DFT results

When NaAg7Ta8O24 [Pm] is calculated with r²SCAN, the net magnetic moment is 0.0 μB/atom.

When La3Ag3Bi4 [I-43d] is calculated with HSE, the net magnetic moment is 0.0 μB/atom.

We ran r²SCAN on Mg2Ge3O8 [C2/m] and found that its net magnetic moment is 0.0 μB/atom.

We ran r²SCAN on GePN3 [Cc] and found that its net magnetic moment is 0.0 μB/atom.